First-principles data

Formula  Space group  Theory  Calculated gap between the highest occupied and lowest unoccupied levels [eV]
Ga5IrU  P4/mmm  HSE06  0.000